{"formula": "MoAs2S", "sg": "#2", "xc": "r²SCAN", "modulus of rigidity (G) [GPa]": 40, "elastic modulus [GPa]": 99}
{"formula": "TiTa2O6", "sg": "#136", "xc": "r²SCAN", "modulus of rigidity (G) [GPa]": 93, "elastic modulus [GPa]": 244}
{"formula": "Ba2ScZr2N3", "sg": "#129", "xc": "r²SCAN", "modulus of rigidity (G) [GPa]": 27, "elastic modulus [GPa]": 67}
{"formula": "Ba3HgTe3", "sg": "#129", "xc": "r2SCAN+rVV10", "modulus of rigidity (G) [GPa]": 13, "elastic modulus [GPa]": 35}
{"formula": "Cs2Au2SnS4", "sg": "#70", "xc": "r2SCAN+rVV10", "modulus of rigidity (G) [GPa]": 9, "elastic modulus [GPa]": 23}
{"formula": "Sc6Hf2Zr", "sg": "#38", "xc": "PBEsol", "modulus of rigidity (G) [GPa]": 41, "elastic modulus [GPa]": 104}
{"formula": "Y5W4Mo2O26", "sg": "#2", "xc": "r2SCAN+U", "modulus of rigidity (G) [GPa]": 34, "elastic modulus [GPa]": 89}
{"formula": "Zr3NbCu8Si8", "sg": "#123", "xc": "r²SCAN", "modulus of rigidity (G) [GPa]": 66, "elastic modulus [GPa]": 174}
{"formula": "ScRu2Ga", "sg": "#225", "xc": "r²SCAN", "modulus of rigidity (G) [GPa]": 72, "elastic modulus [GPa]": 192}
{"formula": "Y8Zr4Co5Al", "sg": "Immm", "xc": "r²SCAN", "modulus of rigidity (G) [GPa]": 33, "elastic modulus [GPa]": 86}
{"formula": "Na2HgTe", "sg": "#225", "xc": "r2SCAN+rVV10", "modulus of rigidity (G) [GPa]": 16, "elastic modulus [GPa]": 39}
{"formula": "Sc3GeS2", "sg": "#139", "xc": "r²SCAN", "modulus of rigidity (G) [GPa]": 60, "elastic modulus [GPa]": 148}